DFT results

When an N atom (in C4H14N3Zr; bonded to 2 H and Zr; accepting an H bond from N) of the adsorbed product of the step N-Zr(NMe2)3* + NH3 → N-Zr(NH2)(NMe2)2* + HNMe2 (earlier: Zr(NMe2)4 binds at N-H and loses NMe2 as HNMe2) on β-Si₃N₄(0001) (6.0 NH₂/nm², 6.0 NH/nm²) (coverage 0.67 per nm²) is calculated with r2SCAN+rVV10 (remark: the product may have lower forms), the bond length N-H is 1.01 Å, the bond length N-Zr is 2.14 Å, the hydrogen-bond length from H to its acceptor (accepted from N) is 2.07 Å and the height above the adsorbate-free surface's top heavy atom is 2.1 Å.
We ran ωB97M-V//ωB97X-D3(BJ) on free-electron attachment to gas-phase Si(OH) producing the atomic silicon anion and neutral OH (remark: not checked against measurements) and found that its thermochemical threshold energy at 0 K is 3.82 eV.
When an O atom (bonded to 1 Si at 1.66 Å and 3 Ga at 2.05 to 2.21 Å; 1.3 Å into the β-Ga2O3 from the interface) in a stack of amorphous SiO₂ on (2̄01) β-Ga₂O₃ is calculated with HSE06 (remark: one small model of the interface), the intrinsic-atomic-orbital (IAO) charge of O (ground state) is -0.80 e.
We ran r2SCAN-D4//ωB97X-D3(BJ) on the gas-phase dissociative ionization e⁻ + hfac → CF3C(O)CHCO + CF3⁺ + 2 e⁻ (parent molecule: the neutral radical of the hexafluoroacetylacetonato ligand) (remark: not checked against measurements) and found that its thermochemical threshold energy at 0 K is 9.98 eV.
We ran optB88-vdW//r2SCAN+rVV10 on an inhibitor layer of acetic acid (bound by AcOH + OH* → C2H3O2* + H2O) on SiOCH model surface of methylated a-SiO₂ (2.8 Si-CH₃/nm², 1.4 OH/nm²) (1.45 nm² cell) (remark: r2SCAN+rVV10 missed its lab check on layers' densities and losses; another form might fill its gaps; one patch of a glass that a learned potential made; the slab may have a lower form) and found that its saturation coverage (until sites run out or further molecules gain over 0.6 eV less than the first) is 0.7 molecules per nm².
When gaseous GeMe (name: methylgermanium) is calculated with ωB97M-V without VV10//ωB97X-D3(BJ), the dipole moment is 0.69 D.
We ran PBEsol on rescaled r2SCAN geometries on a free-standing 0.88 nm thick (110) film of Cu (Fm-3m) (7 atomic layers) (remark: this method missed its lab check on elements' work functions) and found that its work function is 4.44 eV.
We ran HSE06+rVV10 on r2SCAN+rVV10 geometries on Cr adatom on a free-standing GaSe monolayer containing a single top-layer Se vacancy (where it lands from above, in a periodic sheet of 63 atoms) and found that its highest filled level relative to the vacuum (on the atom's side) is -5.22 eV and its lowest empty level relative to the vacuum (on the atom's side) is -3.81 eV.
When an O atom (of a hydroxyl; neighbours Zn at 2.02 Å (which has 4 O), In at 2.17 Å (5 O), In at 2.32 Å (5 O); H at 0.990 Å; 0.99 Å from the defect) at interstitial H (charge -1; as a hydroxyl; nearest metals In at 2.5 Å, Zn at 2.6 Å, In at 2.6 Å, Ga at 2.8 Å and Zn at 2.8 Å) in amorphous phase of InGaZnO₄ (3 K/ps quench) is calculated with LAK on r2SCAN geometries (remark: such values missed their lab check; a learned potential made the glass; it may ionize in a larger cell; metals trap two of the electrons, and in HSE06 such forms are almost never as stable as charge +1), the quadrupole coupling C_Q of ¹⁷O is -5.02 MHz and the field-gradient asymmetry η is 0.21.
We ran r2SCAN+rVV10 on adsorbed Cl atom on the bare (0001) surface of titanium (coverage 0.84 per nm²) (remark: this method missed its lab check; the slab's magnetism is unchecked; the slab's magnetism is probably much exaggerated) and found that its adsorption energy (negative if bound) is -5.21 eV and its adsorption energy (against half a free Cl2 molecule) is -3.90 eV.
We ran PBEsol on Ga₀.₇₅Sc₀.₂₅N with 50% cation-site Al doping in the layered-hexagonal (h-BN-type) phase, layers held planar (stress-free, one quasi-random Al24Sc12Ga12N48 cell) (remark: not checked against measurements) and found that its energy relative to the wurtzite phase is 140.2 meV per formula unit.
When Ru(0001) with adsorbed CH₃CH₂O is calculated with optB88-vdW//rev-vdW-DF2 (remark: the same calculation in rev-vdW-DF2 missed its lab check), the formation energy (against CH4(g), H2O(g) and H2(g)) is 0.62 eV.